DFT results

| Compound | Symmetry | Theory | Result |
|---|---|---|---|
| InF | Pbcm | r²SCAN+rVV10 | electron mass (along c) 0.24 m_e; electron mass (along b) 0.32 m_e; electron mass (along a) 0.50 m_e |
| BaBe(PO<sub>4</sub>)F | Cc | DFT-r2SCAN | electron mass (along b) 0.46 m_e; electron mass (at 5° from the normal to the ab plane) 0.51 m_e; electron mass (at 5° from a) 0.54 m_e |